FeCoB (Fmmm) by r²SCAN+SOC → spin contribution to the magnetization 1.61 T